Calculated properties

* Y5C in R-3m: MACE-MPA-0 (machine-learned potential) Voigt–Reuss–Hill shear modulus 25.40 GPa, modulus of elasticity (Hill average) 65.05 GPa, elastic constant C11 107.1 GPa, elastic constant C12 36.99 GPa, elastic constant C13 25.28 GPa, elastic constant C33 69.03 GPa
* ScFeC2 in Amm2, +1.6% biaxial strain in (001), no Poisson relaxation: r2SCAN N(E) within ~0.2 eV of E_F 0.482 states/eV per atom, Fermi-surface average of v_F 2.641 10⁵ m/s, spin polarization near the Fermi level -55.63 %, highest spin magnetic moment among all atomic sites 1.793 Bohr magnetons
* CuCd2GaTe4 in I-42m: PBEsol calculated direct gap E_g,dir 0.364 eV
* In3N2Sb in P31m, -1% uniaxial strain along [0001]: r2SCAN average strain perpendicular to the loading direction 0.300 %
* VTe3 in Cmcm, at 1 GPa: MS-B86bl calculated E_gap 0.0 eV
* Cu3Au-type Ni3In, [001], [110] shear strain component = +4.5%: r2SCAN magnetization M 0.2 μB per atom
* Zr3TaCr8 in R3m: r2SCAN ΔE_f 0.1 eV/atom
* Ne in Fm-3m: r2SCAN+D3(BJ) (remark: doubtful: two programs disagree under rVV10) atomic volume 17 Å^3/atom
* σ-Ta2Al, (001) biaxial strain, ε = -1.2%: EAM (force field) atomic volume 18 Å^3/atom
* TaO2 in I4_1/a: PET-OMat-S (machine-learned potential) highest zone-center phonon frequency of the computed cell 719.1 cm^-1
* Na2HI in P4/mmm: r2SCAN E_onset (α = 10 μm⁻¹) 4.026 eV, optical reflectivity at a wavelength of 589 nm 8.837 %, index of refraction n for 589 nm light 1.846, extinction coefficient at 589 nm 0.000, index of refraction n for 193 nm light 1.851, extinction coefficient at 193 nm 0.675
* KLiZn3O4 in Cm, (001) biaxial strain, ε = +1.5%: HSE06 calculated direct gap E_g,dir 3.316 eV
* Cu6Sn in R-3m: PBEsol ΔE_f 0.0 eV/atom
* AlB2N3 in P-3m1: r2SCAN+rVV10 atomic volume 11 Å^3/atom
* Zn2Sc3AlO8 in R-3m, at the lattice parameters of Zn2Ga3AlO8: r2SCAN average nearest-neighbor distance 1.924 Å, average distance from the Sc site to its 6 nearest neighbors 2.038 Å
* SrSnSb2O8 in C2/m: HSE06+BSE binding energy E_bind of the lowest momentum-direct exciton 0.792 eV, energy of the first bright exciton 2.628 eV, BSE refractive index at 589 nm 2.008
* RbSc2TlSe4 in P-6m2, on the lattice of RbY2TlSe4: HSE06 average nearest-neighbor distance 2.977 Å, average distance from the Sc site to its 6 nearest neighbors 2.810 Å
* WIr2Co in I4/mmm, spins up-down-up-down: MS1 calculated E_gap 0.0 eV
* FePt6Ag in P4/mmm: PBEsol magnetization M 0.5 μB per atom
* Rb2CaMgSb2 in P-4m2, +1% uniaxial strain along [001], other dimensions held: PBEsol elastic strain energy 0.315 meV/atom, uniaxial tensile stress (negative in compression) 0.304 GPa
* Cu2Ni3Sn2 in C2/m, pressure: 9 GPa: rev-vdW-DF2 N(E) within ~0.2 eV of E_F 0.551 states/eV per atom
* ZnSc2SnO6 in R3: PBEsol calculated direct gap E_g,dir 3.030 eV
* Zn6N in P-31m, on the lattice of Cr6N: r2SCAN N(E) within ~0.2 eV of E_F 0.413 states/eV per atom
* ScSe4 in P4/mcc: HSE06 N(E) within ~0.2 eV of E_F 0.218 states/eV per atom